Calculated properties

BaP2Pb2 (P63/mmc) by rev-vdW-DF2 -> formation energy per atom -0.50 eV/atom
Mn2NiSb4Sr2 (P4mm) by DFT-r2SCAN -> altermagnetic (AM) stabilisation energy ΔE = min(E_non-AM) − min(EAM) 2.8 meV per magnetic atom, mean altermagnetic spin-splitting energy ⟨ΔE⟩ 0.029 eV, maximal altermagnetic spin-splitting energy 0.26 eV, degree of spin polarisation of a current flowing in the best direction 22 %